Simulation summary

| Crystal | Symmetry | Functional | net magnetic moment μ [Bohr magnetons per atom] |
|---|---|---|---|
| YBiSe2 | R-3m | r2SCAN+rVV10 | 0.00 |
| Ag3AsS4 | Pmn21 | DFT (r2SCAN) | 0.00 |